HfSiO4 (space group I41/amd), Sn on Hf's site, in its lowest form at each charge by hybrid DFT (HSE06) (remark: the supercell may bias an open shell's anisotropy; not checked against measurements) => ΔE^f (q = +1, EF = Ev, hydrostatic, ΔV/V0 = -1.5%) -4 meV, ΔE^f (q = +1, EF = Ev, hydrostatic, ΔV/V0 = +1.5%) -1 meV, E_form(ε_biax = -2%) − E_form(ε_biax = 0), (001) plane, q = +1, EF = EV -128 meV, E_form(ε_biax = +2%) − E_form(ε_biax = 0), (001) plane, q = +1, EF = EV 78 meV, change in defect formation energy at -1% strain under uniaxial stress along [100] for charge state +1, most favorable orientation, Fermi level at the VBM -30 meV, change in defect formation energy at +1% strain under uniaxial stress along [100] for charge state +1, most favorable orientation, Fermi level at the VBM 19 meV
N_O in amorphous In-Ga-Zn-O (In:Ga:Zn = 3:2:1), fourfold O site in the pristine host with Ga at 1.97 Å and In at 2.12, 2.19 and 2.22 Å, EF = EC, ½N2 and ½O2 as references by hybrid DFT (HSE06) (remark: a learned potential made the glass; not checked against measurements, and a related check on crystals missed; a single hole may be bound too weakly; one site in one model) => E_f (q = 0) 4.72 eV
F on O's site in amorphous Ga-Zn oxide (Ga:Zn = 1:5), at an O site originally bonded to Zn at 1.89 Å, Zn at 1.94 Å, Zn at 1.96 Å, Zn at 2.19 Å, Fermi level at the conduction band minimum, against ½F2 and ½O2 by DFT (r2SCAN) (remark: a learned potential made the glass; not checked against measurements; one site in one model; the ion has left its site, so it's more like an interstitial near a neutral vacancy) => E_f (q = -1) -0.25 eV
wurtzite AlN (space group P63mc, no. 186), Mo_Al, defects of charge +3 at 1 × 10²⁰ cm⁻³, no scattering by free electrons or holes by HSE06 (partly with r²SCAN force constants) + T-matrix and Boltzmann transport (remark: the same calculation in r2SCAN missed its lab check on dopants that give free carriers; the defect's scattering is probably a little low; from a small supercell, whose images affect the defect strongly) => in-plane (⊥ c) lattice thermal conductivity at 300 K 122 W m-1 K-1, phonon thermal conductivity parallel to the c-axis at T = 300 K 115 W m-1 K-1